{"formula": "freestanding (101)-oriented tetragonal HfO2 (P42/nmc) thin film with a thickness of 6 cation layers", "case": "indexed on a 3.6 × 3.6 × 5.2 Å cell, bare, doped with 2 Sm for Hf and 1 O vacancy per 45 Å² cell, dopants in the second cation layer", "xc": "r2SCAN+rVV10", "remark": "not checked against measurements; the doped film is only metastable", "avg. effective CN of Sm": 7.6, "average nearest-neighbor bond length of Sm [Å]": 2.364, "mean Sm Bader charge [e]": 2.15, "Sm–Sm nearest-neighbour separation [Å]": 3.58, "shortest Sm–V_O distance [Å]": 4.01, "bond-vector change averaged over bonds far from the dopants [Å]": 0.04}